DFT results

According to r2SCAN, Hf3ZrCN3 in #221 has a modulus of rigidity of 185 GPa and a Young modulus of 452 GPa.

At the r2SCAN level, NdYb2Ag2 in P4/mbm shows a modulus of rigidity of 14 GPa and a Young modulus of 39 GPa.

At the r2SCAN level, AlB4C6N2 in #38 shows a modulus of rigidity of 79 GPa and a Young modulus of 191 GPa.

According to r2SCAN, Ta7WSi16 in P222 has a modulus of rigidity of 127 GPa and a Young modulus of 309 GPa.

According to r2SCAN, TaIrSi in #216 has a modulus of rigidity of 95 GPa and a Young modulus of 250 GPa.

According to r2SCAN+U+rVV10, VO2F in #14 has a modulus of rigidity of 29 GPa and a Young modulus of 63 GPa.

According to r2SCAN, Zr4AlC3 in #194 has a modulus of rigidity of 125 GPa and a Young modulus of 299 GPa.

According to r2SCAN+rVV10, GdIn17As6TeSe35 in #1 has a modulus of rigidity of 10 GPa and a Young modulus of 26 GPa.

At the r2SCAN level, Na7CuMo4O16 in #10 shows a modulus of rigidity of 15 GPa and a Young modulus of 42 GPa.

At the r2SCAN level, Co5Pt4 in I4/mmm shows a modulus of rigidity of 102 GPa and a Young modulus of 266 GPa.

At the r2SCAN+rVV10 level, KNaIn2F6 in #7 shows a modulus of rigidity of 16 GPa and a Young modulus of 43 GPa.

According to r2SCAN, Li2GdAlNb20O32 in #1 has a modulus of rigidity of 57 GPa and a Young modulus of 145 GPa.

According to r2SCAN+rVV10, CdTe2 in Pnnm has a modulus of rigidity of 12 GPa and a Young modulus of 33 GPa.

According to r2SCAN+rVV10, CuInAsO3I in P-1 has a modulus of rigidity of 13 GPa and a Young modulus of 34 GPa.

At the r2SCAN level, Sc2ZrNi2CuSn3 in #44 shows a modulus of rigidity of 58 GPa and a Young modulus of 149 GPa.

At the r2SCAN+rVV10 level, Li2Cr2O7 in #15 shows a modulus of rigidity of 21 GPa and a Young modulus of 54 GPa.

At the r2SCAN level, Ni3N in #65 shows a modulus of rigidity of 75 GPa and a Young modulus of 201 GPa.

According to r2SCAN, Mg3Pt5B in #189 has a modulus of rigidity of 53 GPa and a Young modulus of 144 GPa.

At the r2SCAN level, RuZn3 in Pm-3m shows a modulus of rigidity of 68 GPa and a Young modulus of 179 GPa.

According to r2SCAN, Cu2Th3S7 in #14 has a modulus of rigidity of 23 GPa and a Young modulus of 63 GPa.

At the r2SCAN level, Mo2P in Pnma shows a modulus of rigidity of 133 GPa and a Young modulus of 338 GPa.

According to r2SCAN, La2ThTa2N6 in #139 has a modulus of rigidity of 85 GPa and a Young modulus of 224 GPa.

At the r2SCAN level, CaAu5 in #191 shows a modulus of rigidity of 30 GPa and a Young modulus of 83 GPa.

According to r2SCAN, Bi3Co3O11 in #201 has a modulus of rigidity of 79 GPa and a Young modulus of 205 GPa.